We ran HSE06 on r2SCAN geometries on a Ga atom (bonded to 5 O; 3.77 Å from the defect) at an O vacancy holding two H (charge +2; as one H on metal and a hydroxyl; the missing O was bonded to 3 Zn; nearest metals Zn at 1.8 Å, Zn at 2.2 Å, Zn at 2.5 Å, Zn at 3.2 Å and In at 3.7 Å) in amorphous InGaZnO4 (cooled at 270 K/ps) (remark: such values missed their lab check; a learned potential made the glass) and found that its ⁷¹Ga quadrupolar coupling constant C_Q is -28.3 MHz.